First-principles data

According to r²SCAN+rVV10, Bi4InSe7 (space group #164) has an absorption of a small sphere in water (400 to 700 nm) of 6.3 μm²/μm³ and an absorption of a small sphere in water (700 to 1350 nm) of 2.4 μm²/μm³. According to r²SCAN, MgRh2ZnGa2 (space group #164) has an absorption of a small sphere in water (400 to 700 nm) of 23 μm²/μm³ and an absorption of a small sphere in water (700 to 1350 nm) of 6.8 μm²/μm³.